Simulation summary

Co2AgCu2Al5 in Cm was studied in HSE12s, where its DOS near EF (about ±0.2 eV) equals 0.235 states/eV per atom.

Within HISS, the (100) surface of CaScTiPt2 in I-4m2 (6.6 Å film) is found to have a DOS near EF (about ±0.2 eV) of 0.695 states/eV per atom.

tetragonal AsCuPdSbSr in P4/nmm was studied in vdW-DF3-opt1, where its DOS near EF (about ±0.2 eV) equals 0.410 states/eV per atom.

hexagonal Co3Cu2Ni (11-20) in P-6m2 (3.7 Å thick) was studied in HISS (remark: doubtful: the cells may be in different spin or electronic states, so their differences needn't come from the stated change), where its DOS near EF (about ±0.2 eV) equals 0.208 states/eV per atom and its spin polarization near EF equals 6.28 %.

hexagonal Ga3RuSr2 (10-10) in P6_3/mmc (14.9 Å thick) was studied in HSE06, where its DOS near EF (about ±0.2 eV) equals 0.428 states/eV per atom.

orthorhombic SbSeZr (100) in Immm (3.8 Å thick) was studied in TASK, where its DOS near EF (about ±0.2 eV) equals 0.104 states/eV per atom.

orthorhombic AlV5 (100) in Cmmm (6.4 Å thick) was studied in r2SCAN, where its DOS near EF (about ±0.2 eV) equals 1.193 states/eV per atom.

Within HSE06, cubic AlFeHfRh (110) in F-43m (4.3 Å thick) is found to have a DOS near EF (about ±0.2 eV) of 0.415 states/eV per atom, a spin polarization near EF of -25.74 % and a maximum local spin moment of 2.601 μ_B.